Computed values

r2SCAN meta-GGA predicts that the Ni5Ga2Si (100) surface [I4/mmm] (9.1 Å thick film) has a density of states within about 0.2 eV of the Fermi energy of 0.722 states/eV per atom.
r2SCAN+rVV10 gives the Hf5Ru4Co (101) surface [P4/mmm] (9.4 Å thick film) a surface energy per unit area of 3.1 J/m².
r2SCAN meta-GGA predicts that the BaGa2Ge2 (10-11) surface [P-3m1] (13.4 Å thick film) has a work function φ of 3.4 eV.
r2SCAN meta-GGA predicts that the HfCoSi2 (001) surface [Cmcm] (5.8 Å thick film) has a work function φ of 4.5 eV.
rVV10 gives VPt3S2Se6 [Pm] an average spacing between adjacent layers of 5.328 Å.
r2SCAN meta-GGA gives the (100) surface of Be3ZnO4 [I-42m] (4.0 Å film) (remark: doubtful: the cells may differ in a second way, such as a distortion that only some of them made, so their differences needn't come from the stated change) an IP of 6.7 eV.
MS2 predicts that Na2C2PN [Pmm2] has a calculated energy gap of 2.8 eV.
HSE06 hybrid DFT predicts that the Fe8Pt (100) surface [I4/mmm] (17.1 Å thick film) has a work function φ of 3.8 eV.